{"compound": "α-cristobalite SiO2(101) with 4.9 single silanols per nm²", "system": "band of the O-H stretch of weakly hydrogen-bonded OH bonded to Si (one mode per cell) at the reacting site after the step O-Ru(C5H5)(CO)2* + H2O → O-Ru(OH)(CO)2* + CpH (earlier: RuCpEt(CO)2 binds at O-H and loses Et as C2H6), 1.6 nm² cell", "method": "PBEsol", "remark": "the product may have lower forms", "avg. bond length (stretching bonds) [Å]": 0.983}